Q: What does DFT-r2SCAN give for the 119Sn Mössbauer spectrum of Ru2NbSn [I4/mmm]?
A: The δIS (Sn, rel. to CaSnO3 or SnO2) is 1.25 mm/s, the quadrupolar splitting for Sn is -0.19 mm/s, the EFG tensor eigenvalue Vzz for Sn is 2.24 ×10²¹ V/m² and the ηQ(Sn) is 0.00.

Task: estimate the DFT-r2SCAN result for recoil-free γ-ray resonance absorption by tin-119 in BaRh2Sn [P63/mmc].
Answer: δIS (Sn, rel. to CaSnO3 or SnO2) 1.66 mm/s, quadrupolar splitting for Sn -1.62 mm/s, EFG tensor eigenvalue Vzz for Sn 19.6 ×10²¹ V/m² and ηQ(Sn) 0.00

Task: estimate the DFT-r2SCAN result for the 119Sn Mössbauer spectrum of YPd4Sn [C2/m].
Answer: δIS (Sn, rel. to CaSnO3 or SnO2) 1.55 mm/s, quadrupolar splitting for Sn 0.75 mm/s, EFG tensor eigenvalue Vzz for Sn -8.91 ×10²¹ V/m² and ηQ(Sn) 0.31

Q: What does DFT-r2SCAN give for recoil-free γ-ray resonance absorption by tin-119 in ordered Nb2Sn0.5Ge0.5B [P-6m2]?
A: The δIS (Sn, rel. to CaSnO3 or SnO2) is 1.93 mm/s, the quadrupolar splitting for Sn is 2.23 mm/s, the EFG tensor eigenvalue Vzz for Sn is -26.9 ×10²¹ V/m² and the ηQ(Sn) is 0.00.